r²SCAN+rVV10//rev-vdW-DF2 run on SiH₃Cl* → SiH₃* + Cl*, Co/Si-terminated CoSi(100), 1.3 iPr-amd nm⁻² precoverage, 1.56 nm² cell, iPr-amd: N,N'-diisopropylacetamidinate (remark: the same calculation in rev-vdW-DF2 missed its lab check on clean surfaces' barriers; the barrier may be too high, as the path starts above the reactants' lowest state; the slab's lower magnetic state isn't used) finished: reverse activation barrier from the separately adsorbed products = 0.86 eV, energy of the transition state relative to the gas-phase reactant = -1.33 eV
HSE06 run on F_i near the a-Al₂O₃/a-InGaZn₄O₇ interface, 0.3 Å into the amorphous Al2O3 from interface 1, bonded to 2 Al at charge +3, bonded to 1 Al + 1 Zn at charge -1, Fermi level at the VBM of amorphous InGaZn4O7, against F2 molecules (remark: one site in one model; not checked against measurements) finished: formation energy (charge 0) = -0.23 eV, formation energy (charge -1) = 0.65 eV
rev-vdW-DF2 run on the reaction NH3* → NH2* + H* on Rh(111) precovered with 11.9 F per nm², 1.01 nm² cell (remark: this method missed its lab check on clean surfaces' barriers; any barrier to entering the layer is left out) finished: energy of the transition state relative to the gas-phase reactant = 0.29 eV
r²SCAN on HSE06 geometries run on h-BN [P6₃/mmc], nitrogen–boron defect pair (NB–BN), at the measured lattice, charge -1, spin 1/2, about C1 symmetry, nucleus: B with 3 N at 1.46 to 1.49 Å, 4.88 Å from the atom with the most spin (remark: this charge is never the stable one; in a test radical the isotropic part was over 25% off the all-electron value) finished: isotropic ¹¹B hyperfine coupling a = 6.94 MHz, axial ¹¹B hyperfine coupling b (A∥ = a + 2b) = 2.65 MHz
r²SCAN run on Al1 N2 Ti1 [I4₁/amd], bromine interstitial (Brᵢ), Br replaces N and the displaced N goes off-lattice (lowest-energy site), neighbours 3 Al/3 Ti/8 N finished: Bader charge of Br = -0.96 e, Bader volume of Br = 17.5 Å³
DD-PBE0 on HSE06 geometries run on diamond cubic Si, chlorine interstitial (Clᵢ), charge 0, spin 1/2, about C2 symmetry, nucleus: Si with 4 Si at 2.34 to 2.36 Å, 5.43 Å from the atom with the most spin, mean of 2 alike (remark: the cell is far too small for this state; sensitive to the k-mesh; the isotropic part lacks core polarization) finished: isotropic ²⁹Si hyperfine coupling a = -18.7 MHz, axial ²⁹Si hyperfine coupling b (A∥ = a + 2b) = -0.80 MHz
optB88-vdW//rev-vdW-DF2 run on the reaction NH3* → NH2* + H* on Ir(211) precovered with 9.1 NH per nm², 1.09 nm² cell (remark: the same calculation in rev-vdW-DF2 missed its lab check on clean surfaces' barriers) finished: activation barrier from the adsorbed reactant = 1.43 eV, energy of the transition state relative to the gas-phase reactant = 0.49 eV, energy of the transition state less that on the clean surface, both relative to the gas = 0.96 eV
HSE06 ΔSCF on r²SCAN+rVV10 geometries run on clean Cu₂O(111) slab, C atom (bonded to O and 2 C; one of 2 alike) of intact adsorbed acetylacetone (enol), at a coverage of 0.81/nm² (remark: its lab check passed, but had no case like this; another termination may be more stable; the surface is metastable, as it has a lower form; includes a rearrangement of the slab; less sure, as electrons probably drifted into a level that the hole pulls down) finished: core-level C 1s binding energy (from the vacuum level of the adsorbate-free surface, calibrated to one measured line) = 292.24 eV
r²SCAN run on amorphous In-Ga-Zn-O (In:Ga:Zn = 10:1:1), In atom (bonded to 6 O; 3.65 Å from the defect) at an O vacancy with one H 3.3 Å away (charge -1; as H on metal; the missing O was bonded to 2 Ga and 1 Zn; the metals nearest to the vacant site are Ga at 1.6 Å, In at 2.0 Å, Ga at 2.2 Å, Zn at 3.3 Å and In at 3.7 Å) (remark: not checked against measurements; a learned potential made the glass; it may ionize in a larger cell; metals trap two of the electrons, and in HSE06 such forms are almost never as stable as charge +1; includes a lasting rearrangement of the glass; without the cell's charged background, about 0.2 eV higher per unit of positive charge; with the core hole its sign may differ) finished: initial-state In 1s binding-energy shift (relative to its element's mean in the defect-free film) = -0.02 eV, initial-state In 1s binding-energy shift (relative to the same atom without the defect) = 0.10 eV
HSE06 on r²SCAN+rVV10 geometries run on wurtzite-structure AlN with 8.33% of its cation sites occupied by Sb, fully relaxed, one Al₄₄Sb₄N₄₈ SQS, lowest unconstrained polarization switching pathway found for 48 f.u. (remark: the saddle is unconfirmed) finished: calculated band gap (at the transition state) = 1.51 eV
B2GP-PLYP-D3(BJ)//ωB97X-D3(BJ) run on gas-phase Cl-atom elimination from MoCl₅(py), leaving MoCl₄(py), py: pyridine (remark: not checked against measurements) finished: bond dissociation energy at 0 K = 2.03 eV
optB88-vdW//rev-vdW-DF2 run on H loss from SiH₃Cl* to form SiH₂Cl* and H* on the Si-terminated (111) facet of C54-type TiSi₂ already bearing 15.4 F adatoms per nm², slab cell with a surface area of 1.36 nm² (remark: the same calculation in rev-vdW-DF2 missed its lab check on clean surfaces' barriers; the surface itself rearranges; the layer rearranges into a lower form than its reference; the layer has a lower arrangement that the search missed; the barrier may be too high, as the path starts above the reactants' lowest state; counts from the reactant's rearranged layer; the top may be too high, as its layer is in a higher form than the reactant's; may include a further rebuilding of the surface) finished: activation barrier from the adsorbed reactant = 2.23 eV
r²SCAN run on amorphous indium zinc oxide with an atomic In:Zn ratio of 2:1, In atom (neighbours O at 2.03, 2.10 and 2.14 Å; H at 1.74 Å; nearest metal Zn at 3.25 Å; 1.74 Å from the defect) at an O vacancy holding one H (charge -1; as H on metal; the missing O was bonded to 3 In; nearest metals In at 1.8 Å, In at 2.1 Å, In at 2.7 Å, In at 3.5 Å and In at 3.6 Å) (remark: such values missed their lab check, which had only other elements; a learned potential made the glass; it may ionize in a larger cell; metals trap two of the electrons, and in HSE06 such forms are almost never as stable as charge +1) finished: quadrupole coupling C_Q of ¹¹⁵In = -331 MHz, field-gradient asymmetry η = 0.26
r²SCAN run on amorphous indium gallium oxide with an atomic In:Ga ratio of 3:1, In atom (neighbours O at 2.04, 2.05, 2.14 and 2.31 Å; nearest metal Ga at 3.09 Å; 2.71 Å from the defect) at an O vacancy (charge +2; the missing O was bonded to 2 In and 1 Ga; nearest metals Ga at 2.1 Å, In at 2.5 Å, In at 2.7 Å, In at 3.1 Å and In at 3.2 Å) (remark: such values missed their lab check, which had only other elements; a learned potential made the glass) finished: quadrupole coupling C_Q of ¹¹⁵In = 458 MHz, field-gradient asymmetry η = 0.62
r²SCAN+rVV10+SOC run on Mg_S defect in a free-standing 2H-WS₂ monolayer (remark: such values missed their lab check) finished: transition level above valence band (+2/+1) = -0.77 eV, transition level below conduction band (+2/+1) = 2.48 eV, transition level relative to the vacuum level (+2/+1) = -6.49 eV, transition level above valence band (+1/0) = 0.34 eV, transition level below conduction band (+1/0) = 1.38 eV, transition level relative to the vacuum level (+1/0) = -5.39 eV
HSE06 run on wurtzite AlN [P63mc], W on Al's site, charge +2, 1 unpaired electron (remark: from a small supercell, whose images affect the defect strongly) finished: distance from W to N (the 2 nearest N) = 1.90 Å, distance from W to N (the 3rd nearest N) = 1.94 Å, distance from W to N (the 4th nearest N) = 1.96 Å